First-principles data

wurtzite gallium nitride, Fe–As defect pair (Fe_Ga–As_N), charge -1, spin 2, about C1 symmetry, nucleus: Ga with 4 N at 1.90 to 1.96 Å, 3.26 Å from the atom with the most spin | PBEsol on HSE06 geometries | C_Q(⁶⁹Ga) -13.2 MHz | net unpaired spin inside the atomic Voronoi polyhedron 0.009 electrons